DFT results

crystal, case, theory, remark, IAO partial charge on W in the ground state [e]
1L WSe2 covered by amorphous HfO2, W atom (bonded to 5 Se at 2.49 to 2.53 Å and 2 W at 3.08 Å; 2.5 Å from the defect's centre; 3.2 Å into the monolayer WSe2 from the other interface) at a Se vacancy (charge 0; 1.6 Å into the monolayer WSe2 from the interface) in a stack, HSE06 on HSE06+D3(BJ) geometries, one small model of the interface, 0.32